1. CrO₃ (No. 40): G0W0 from r2SCAN, before the exciton computed band gap by G0W0, before the exciton 3.94 eV
2. U₂Cs₂O₇ (No. 12): DFT (PBEsol) energy of formation -2.82 eV/atom; vs expt.: formation enthalpy -3220 kJ/mol (298.15 K)
3. TlLiTe (No. 216): r2SCAN meta-GGA electronic permittivity 13.80
4. Ga₂AcSr₂N₃ (No. 139): r2SCAN meta-GGA volume 19.3 Å³/atom
5. Pb2SbTe (P4/mmm): r2SCAN meta-GGA density 8.29 g/cm³, cohesive energy 2.81 eV/atom, states at Fermi level 0.505 per eV per atom
6. antiperovskite Sr₃SbN: HSE06 hybrid DFT energy of formation -0.99 eV/atom
7. PtZn6Ge (Fm-3m), wavelength: 532, thickness: 10: PBEsol, from the optical spectrum plasma energy of the free electrons 7.30 eV
8. N₂O₅ (No. 15): HSE06 hybrid DFT computed band gap 5.92 eV
9. Na2Ba(O2)2 (C2/m): r2SCAN+rVV10 volume 14.5 Å³/atom
10. BaAlSn (P-6m2): r2SCAN+rVV10 energy of formation -0.58 eV/atom
11. NiVP (No. 189): a learned potential, at 300 K with vibrations, on a structure that the potential relaxed and DFT didn't volume at 300 K with vibrations by a learned potential 11.69 Å³ per atom
12. AuHgF₅ (No. 2): optB86b-vdW density 7.52 g/cm³, energy above competing phases 17 meV/atom